{"compound": "SiH3OC(CH3)(CHC(CH3)(O)) adsorption on Si-terminated NiSi2(111)", "method": "optB88-vdW//rev-vdW-DF2", "remark": "the same calculation in rev-vdW-DF2 missed its lab check; a lower, chelated state may have been missed", "surface binding energy of the adsorbate, Eb (negative if bound) [eV]": -1.92, "reaction energy of formation from gaseous CH4, H2O, SiH4 and H2 [eV]": 3.08}
{"compound": "(2,4-dimethylpentadienyl)(ethylcyclopentadienyl)ruthenium adsorbed on bare W(110)", "system": "coverage 0.88 per nm², intact", "method": "r²SCAN+rVV10", "remark": "this method missed its lab check; partly dissociated, with a bond stretched by over 18%", "adsorption energy, negative when adsorption is favourable [eV]": -3.94}
{"compound": "atomic Br adsorbed on fluorinated α-Al2O3(0001), with 15.3 bridging F per nm²", "system": "adsorbate surface density 0.73 × 10¹⁸ m⁻²", "method": "HSE06-D3//r²SCAN+rVV10", "remark": "not checked against measurements", "adsorption energy, negative when adsorption is favourable [eV]": -0.19, "E_ads (vs. ½ Br2) [eV]": 0.96}
{"compound": "H2O adsorbed on bare diamond(100), with symmetric dimers (2×1)", "system": "coverage 0.99 per nm², intact", "method": "HSE06-D3//r²SCAN+rVV10", "remark": "the same calculation in r2SCAN+rVV10 missed its lab check; at best metastable, as a reacted form is lower in r2SCAN+rVV10", "adsorption energy, negative when adsorption is favourable [eV]": -0.21}
{"compound": "OH on the (101) surface of α-cristobalite SiO2 carrying 4.9 Si–CH3 groups per nm²", "system": "adsorbed without dissociation, 0.61/nm²", "method": "r²SCAN+rVV10", "remark": "not checked against measurements; at best metastable, as a reacted form is lower in r2SCAN+rVV10", "adsorption energy, negative when adsorption is favourable [eV]": -0.38}
{"compound": "SiBr4 adspecies on the Si termination of C54 TiSi2(111)", "method": "rev-vdW-DF2", "remark": "this method missed its lab check", "surface binding energy of the adsorbate, Eb (negative if bound) [eV]": -0.48, "ΔEf (vs. HBr(g), SiH4(g), H2(g)) [eV]": -3.47}
{"compound": "HBr adsorbed on Mo(321)", "method": "r²SCAN+rVV10//rev-vdW-DF2", "remark": "the same calculation in rev-vdW-DF2 missed its lab check", "surface binding energy of the adsorbate, Eb (negative if bound) [eV]": -0.69}
{"compound": "B2H6 on β-Si3N4(0001) with surface coverages of 6.0 NH2/nm² and 6.0 NH/nm²", "system": "adsorbed without dissociation, 0.67/nm²", "method": "ωB97M-V//r²SCAN+rVV10", "remark": "not checked against measurements", "adsorption energy, negative when adsorption is favourable [eV]": -0.35}
{"compound": "Si2H6 on amorphous HfO2 with 6.7 OH/nm²", "system": "adsorbed without dissociation, 0.84/nm²", "method": "RPBE-D3//r²SCAN+rVV10", "remark": "not checked against measurements; one small patch, and a learned potential made the glass", "adsorption energy, negative when adsorption is favourable [eV]": -0.62}
{"compound": "H2Se on NH-covered TiN(111) (θ = 1 ML NH, next-layer N sites)", "system": "adsorbed without dissociation, 1.08/nm²", "method": "rev-vdW-DF2", "remark": "not checked against measurements; an idealized termination", "adsorption energy, negative when adsorption is favourable [eV]": -0.22}
{"compound": "HF over fluorinated β-Ga2O3(010) bearing F at 2.9 nm⁻² in terminal and 8.7 nm⁻² in bridging sites", "system": "adsorbed without dissociation, 0.73/nm²", "method": "RPA+rSE@PBEsol//r²SCAN+rVV10", "remark": "not checked against measurements; the surface is metastable, as it has a lower form", "adsorption energy, negative when adsorption is favourable [eV]": -1.22}
{"compound": "cyclo[CH(SiI3)CHCHCHCH] adsorbed on MoSi2(112), tetragonal polymorph, Si-terminated", "method": "optB88-vdW//rev-vdW-DF2", "remark": "the same calculation in rev-vdW-DF2 missed its lab check", "surface binding energy of the adsorbate, Eb (negative if bound) [eV]": -2.23, "reaction energy of formation from gaseous HI, SiH4, CH4 and H2 [eV]": 1.48}
{"compound": "Si(OEt)4 adsorbed on Ge(100)-(2×1), with one H on each dimer atom", "system": "coverage 0.78 per nm², intact", "method": "HSE06-D3//r²SCAN+rVV10", "remark": "not checked against measurements", "adsorption energy, negative when adsorption is favourable [eV]": -0.71}
{"compound": "Ru(EtCp)2 adsorbed on hydroxylated bixbyite Y2O3(111), with 3.1 bridging OH per nm²", "system": "adsorbed without dissociation, 0.52/nm²", "method": "HSE06-D3//r²SCAN+rVV10", "remark": "not checked against measurements", "adsorption energy, negative when adsorption is favourable [eV]": -1.42}
{"compound": "PH3 on mono-F-terminated Si(100)-(2×1), both dimer atoms carrying one F each", "system": "adsorbed without dissociation, 0.85/nm²", "method": "RPBE-D3//r²SCAN+rVV10", "remark": "not checked against measurements", "adsorption energy, negative when adsorption is favourable [eV]": -0.22}
{"compound": "CpH adsorbed on bare NiAl(110)", "system": "coverage 1.08 per nm², intact", "method": "r²SCAN+rVV10", "remark": "this method missed its lab check", "adsorption energy, negative when adsorption is favourable [eV]": -0.89}
{"compound": "cyclo-[C(CH2CH3)(SiH3)CHCHCHCH] on Si-terminated CoSi2(111)", "method": "optB88-vdW//rev-vdW-DF2", "remark": "the same calculation in rev-vdW-DF2 missed its lab check", "surface binding energy of the adsorbate, Eb (negative if bound) [eV]": -0.72, "ΔEf (vs. CH4(g), SiH4(g), H2(g)) [eV]": 6.47}
{"compound": "cyclo[C(CHCH3)CHCHCHCH] adsorbed on Al-terminated RuAl(100)", "method": "rev-vdW-DF2", "remark": "this method missed its lab check", "surface binding energy of the adsorbate, Eb (negative if bound) [eV]": -2.64, "energy of formation from CH4(g) and H2(g) [eV]": 5.63}
{"compound": "SiO adsorbed on Ru/Si-terminated CsCl-type RuSi(110)", "method": "optB88-vdW//rev-vdW-DF2", "remark": "the same calculation in rev-vdW-DF2 missed its lab check; a pose that displaces a surface atom is lower", "surface binding energy of the adsorbate, Eb (negative if bound) [eV]": -1.87, "ΔEf (vs. H2O(g), SiH4(g), H2(g)) [eV]": -0.64}
{"compound": "HI/Ru(0001), clean surface", "system": "adsorbed without dissociation, 0.99/nm²", "method": "r²SCAN+rVV10", "remark": "this method missed its lab check; at best metastable, as a reacted form is lower in r2SCAN+rVV10", "adsorption energy, negative when adsorption is favourable [eV]": -0.88}
{"compound": "ClF3 on chlorinated rutile TiO2(110) (2.6 terminal Cl and 2.6 bridging Cl per nm²)", "system": "adsorbed without dissociation, 0.87/nm²", "method": "r²SCAN+rVV10 in VASP", "remark": "not checked against measurements; depends on the slab's thickness; at best metastable, as a reacted form is lower in r2SCAN+rVV10", "adsorption energy, negative when adsorption is favourable [eV]": -1.16}
{"compound": "atomic I adsorbed on Co/Si-terminated CoSi(100)", "method": "optB88-vdW//rev-vdW-DF2", "remark": "the same calculation in rev-vdW-DF2 missed its lab check", "surface binding energy of the adsorbate, Eb (negative if bound) [eV]": -2.69, "energy of formation from HI(g) and H2(g) [eV]": -1.61}
{"compound": "As(OEt)3 adsorbed on bare Cu(111)", "system": "coverage 0.67 per nm², intact", "method": "r²SCAN+rVV10", "remark": "this method missed its lab check; at best metastable, as a reacted form is lower in r2SCAN+rVV10", "adsorption energy, negative when adsorption is favourable [eV]": -1.67}
{"compound": "SiMe2Cl2 adsorbed on Ir(111), with a quarter layer of O in fcc hollows (2×2)", "system": "adsorbed without dissociation, 0.98/nm²", "method": "vdW-DF2", "remark": "not checked against measurements; at best metastable, as a reacted form is lower in r2SCAN+rVV10", "adsorption energy, negative when adsorption is favourable [eV]": -0.53}
{"compound": "C2H2 adsorbate on an ε-TaN(10-11) slab with N termination", "method": "r²SCAN+rVV10//rev-vdW-DF2", "remark": "the same calculation in rev-vdW-DF2 missed its lab check", "surface binding energy of the adsorbate, Eb (negative if bound) [eV]": -3.97, "energy of formation from CH4(g) and H2(g) [eV]": 0.94}
{"compound": "CH3CHNH on the (111) surface of rhodium", "method": "RPBE//rev-vdW-DF2", "remark": "the same calculation in rev-vdW-DF2 missed its lab check", "surface binding energy of the adsorbate, Eb (negative if bound) [eV]": -0.51, "ΔEf (vs. CH4(g), NH3(g), H2(g)) [eV]": 2.40}
{"compound": "aniline adsorbed on amorphous InGaZnO4 with 6.9 OH per nm²", "system": "adsorbed without dissociation, 0.86/nm²", "method": "ωB97M-V//r²SCAN+rVV10", "remark": "not checked against measurements; one small patch, and a learned potential made the glass; the surface is metastable, as it has a lower form", "adsorption energy, negative when adsorption is favourable [eV]": -1.29}
{"compound": "Al(CH3)ClI adsorbed on Al-terminated Al3Ta(110)", "method": "RPBE//rev-vdW-DF2", "remark": "the same calculation in rev-vdW-DF2 missed its lab check", "surface binding energy of the adsorbate, Eb (negative if bound) [eV]": -1.18, "formation energy referenced to solid Al and gas-phase CH4, HCl, HI and H2 [eV]": -2.50}
{"compound": "N2 adsorbed on bare GaN(10-10)", "system": "coverage 1.01 per nm², intact", "method": "ωB97M-V//r²SCAN+rVV10", "remark": "not checked against measurements", "adsorption energy, negative when adsorption is favourable [eV]": -0.27}
{"compound": "SiH3F on Si-terminated NbSi2(10-12)", "method": "rev-vdW-DF2", "remark": "this method missed its lab check; some starts fell apart, so it may be short-lived", "surface binding energy of the adsorbate, Eb (negative if bound) [eV]": -1.00, "ΔEf (vs. HF(g), SiH4(g), H2(g)) [eV]": -2.10}
{"compound": "HfCl4 on the bare InAs(110) surface", "system": "adsorbed without dissociation, 0.64/nm²", "method": "RPBE-D3//r²SCAN+rVV10", "remark": "the same calculation in r2SCAN+rVV10 missed its lab check", "adsorption energy, negative when adsorption is favourable [eV]": -0.95}
{"compound": "SiCl4/Ni(100), clean surface", "system": "adsorbed without dissociation, 1.04/nm²", "method": "r²SCAN+rVV10", "remark": "this method missed its lab check; at best metastable, as a reacted form is lower in r2SCAN+rVV10", "adsorption energy, negative when adsorption is favourable [eV]": -0.71}